Calculated properties

ordered NbW0.5Mo0.5 (F-43m, no. 216); DFT (r2SCAN); mean Bader charge (Nb): 0.48 e; mean Bader charge (W): -0.65 e; mean Bader charge (Mo): -0.31 e
La2Ir4ZnSi3 (P-4m2); DFT (r2SCAN); mean Bader charge (La): 1.63 e; mean Bader charge (Ir): -1.50 e; mean Bader charge (Zn): 0.36 e; mean Bader charge (Si): 0.79 e
Sr2LaNi4Ga2 (C2/m); DFT (r2SCAN); mean Bader charge (Sr): 1.24 e; mean Bader charge (La): 1.38 e; mean Bader charge (Ni): -0.79 e; mean Bader charge (Ga): -0.35 e
Pd1 Ru2 Sc4 Sn1 (R-3m, no. 166); DFT (r2SCAN); mean Bader charge (Sc): 1.52 e; mean Bader charge (Ru): -1.69 e; mean Bader charge (Pd): -1.54 e; mean Bader charge (Sn): -1.14 e
C11H7NO6 (P-1); r²SCAN+rVV10; mean Bader charge (C): 0.41 e; mean Bader charge (H): 0.11 e; mean Bader charge (O): -0.95 e; mean Bader charge (N): 0.36 e
K4 Np1 O5 (P-1, no. 2); r²SCAN+U; mean Bader charge (K): 0.83 e; mean Bader charge (Np): 2.74 e; mean Bader charge (O): -1.21 e
NaLiGe2F6 (C2/c); DFT (r2SCAN); mean Bader charge (Na): 0.91 e; mean Bader charge (Li): 0.92 e; mean Bader charge (Ge): 1.49 e; mean Bader charge (F): -0.80 e
In3 La2 Zn1 (Fmmm, no. 69); DFT (r2SCAN); mean Bader charge (La): 1.33 e; mean Bader charge (Zn): -0.45 e; mean Bader charge (In): -0.74 e
Na2 Pb2 Se6 U1 (C2/m, no. 12); r²SCAN+rVV10; mean Bader charge (Na): 0.86 e; mean Bader charge (Pb): 0.96 e; mean Bader charge (U): 1.99 e; mean Bader charge (Se): -0.94 e
Cd1 In2 Se2 Te2 (P1, no. 1); r²SCAN+rVV10; mean Bader charge (Cd): 0.68 e; mean Bader charge (In): 0.97 e; mean Bader charge (Te): -0.53 e; mean Bader charge (Se): -0.77 e
Ag3 Br6 Cl2 Mo1 (C2/m, no. 12); r²SCAN+U+rVV10; mean Bader charge (Ag): 0.69 e; mean Bader charge (Mo): 1.56 e; mean Bader charge (Br): -0.44 e; mean Bader charge (Cl): -0.48 e
Ge5 La2 Rh3 (Ibam, no. 72); DFT (r2SCAN); mean Bader charge (La): 1.55 e; mean Bader charge (Rh): -0.79 e; mean Bader charge (Ge): -0.15 e
Ag8 Au4 Ge1 (Pm, no. 6); DFT (r2SCAN); mean Bader charge (Ag): 0.13 e; mean Bader charge (Au): -0.30 e; mean Bader charge (Ge): 0.19 e
Gd1 Li4 O6 Os1 (C2, no. 5); DFT (r2SCAN); mean Bader charge (Li): 0.90 e; mean Bader charge (Gd): 2.09 e; mean Bader charge (Os): 2.20 e; mean Bader charge (O): -1.32 e
BaAl4S7 (Pmn21); DFT (r2SCAN); mean Bader charge (Ba): 1.62 e; mean Bader charge (Al): 2.35 e; mean Bader charge (S): -1.57 e
La2 O6 Sc1 Ti1 (P2_1/c, no. 14); r²SCAN+U; mean Bader charge (La): 2.12 e; mean Bader charge (Sc): 2.06 e; mean Bader charge (Ti): 2.06 e; mean Bader charge (O): -1.39 e